ZrSi2 in P6_422 / PET-OMat-S (machine-learned potential) / formation energy from the elements -0.51 eV per atom [experimental value: ZrSi2 (orthorhombic, Cmcm): formation enthalpy -159.5 kJ/mol, or -0.551 eV/atom]
Al6GaBN8 in P3m1 / rev-vdW-DF2 (remark: doubtful: it includes the strain energy of another functional's geometry) / formation energy from the elements -1.30 eV per atom
SnY4PTe2 in Imma, C2/m configuration, 62% heteroatomic pairs / DFT (LDA) (remark: doubtful: it includes the strain energy of another functional's geometry) / formation energy from the elements -1.28 eV per atom
NiV in Amm2 / DFT-HSE06 (remark: doubtful: it includes the strain energy of another functional's geometry) / formation energy from the elements 0.00 eV per atom
TlSc2RbSe4 in P-6m2 / DFT-r2SCAN / formation energy from the elements -1.66 eV per atom
SnCaTe2 in P4/mmm / DFT-r2SCAN / formation energy from the elements -1.08 eV per atom
chalcopyrite CdGeAs2 in I-42d / PET-OMat-S (machine-learned potential) / formation energy from the elements -0.08 eV per atom [experimental value: formation enthalpy -64.8 kJ/mol, or -0.168 eV/atom]
SnHf3Ba4O12 in P4/mmm / TM (remark: doubtful: it includes the strain energy of another functional's geometry) / formation energy from the elements -3.27 eV per atom
Ga2AuAg7Sb in Cm / DFT-PBEsol / formation energy from the elements -0.02 eV per atom
GaPdLa in P-6m2 / DFT-PBEsol / formation energy from the elements -0.81 eV per atom
Ag2BeSiTe3S in P1 / DFT-r2SCAN / formation energy from the elements -0.29 eV per atom
Y2Ba2S5 in Ima2 / DFT-PBEsol / formation energy from the elements -2.08 eV per atom
WCoY2O6 in R-3 / r²SCAN-L (remark: doubtful: it includes the strain energy of another functional's geometry) / formation energy from the elements -2.59 eV per atom
AlIn6P3As4 in R3m / MS1 (remark: doubtful: it includes the strain energy of another functional's geometry) / formation energy from the elements -0.04 eV per atom
PdPt2Fe2Mn in P4/mmm / revTPSS (remark: doubtful: it includes the strain energy of another functional's geometry) / formation energy from the elements -0.19 eV per atom
Ga4AlNAs4 in R3m / MS1 (remark: doubtful: it includes the strain energy of another functional's geometry) / formation energy from the elements -0.27 eV per atom
SnHfFeLiO6 in R3 / DFT-HSE06 (remark: not the ground state) / formation energy from the elements -2.26 eV per atom
Co2NiGeSi2 in P4/mmm / MS0 (remark: doubtful: it includes the strain energy of another functional's geometry) / formation energy from the elements -0.21 eV per atom
V2P in I4/mcm / PET-OMAD-S (machine-learned potential) / formation energy from the elements -0.78 eV per atom
GaAl2InP3Sb in Ima2 / DFT-PBEsol / formation energy from the elements -0.28 eV per atom
Al6Zn4TiHf in I-42m / r²SCAN+D3(BJ)-ATM / formation energy from the elements -0.12 eV per atom
NiRu2Nb in P4/mmm / RPA@r²SCAN / formation energy from the elements -0.21 eV per atom
ZnNi3Sr2Ge4 in P-4m2 / SevenNet-l3i5 (machine-learned potential) / formation energy from the elements -0.47 eV per atom
Hg4S2SeTe in I-42m / DFT-r2SCAN (remark: doubtful) / formation energy from the elements -0.19 eV per atom
InBNSb in P3m1 / SevenNet-0 (machine-learned potential) (remark: doubtful: it relaxed to a cell whose proportions differ from the given one's by over 8%) / formation energy from the elements 0.30 eV per atom
Ga4Ni2HfLu in Amm2 / DFT-r2SCAN / formation energy from the elements -0.64 eV per atom
Hf2PtSi2 in C2/m / PET-OMat-S (machine-learned potential) / formation energy from the elements -0.96 eV per atom
Ti2TaO6 in P-31m, P-31m configuration, 33% heteroatomic pairs / DFT-PBEsol (remark: doubtful) / formation energy from the elements -2.94 eV per atom
C6H9AlF3NO in P2_1/c / r²SCAN+D3(BJ) / formation energy from the elements -0.87 eV per atom
CoNi2Si4 in R-3m / DFT-r2SCAN / formation energy from the elements -0.31 eV per atom
Ba8Cu3Au3Zn2 in P1 / DFT-r2SCAN / formation energy from the elements -0.33 eV per atom
VGeO4 in I-4 / DFT-r2SCAN / formation energy from the elements -2.07 eV per atom